K2ZrF6 (C2/c) / r²SCAN+rVV10 / compression modulus: 51 GPa